Calculated properties

We ran PBEsol on HSE06 geometries on an Os_i center in diamond cubic Si (charge -1, spin 1/2, about D2d symmetry, nucleus: Si with 4 Si at 2.35 to 2.36 Å, 4.48 Å from the atom with the most spin, mean of 4 alike) (remark: the isotropic part lacks core polarization) and found that its ²⁹Si Fermi contact term is 1.44 MHz and its anisotropic ²⁹Si hyperfine constant b (A∥ = a + 2b) is -0.06 MHz.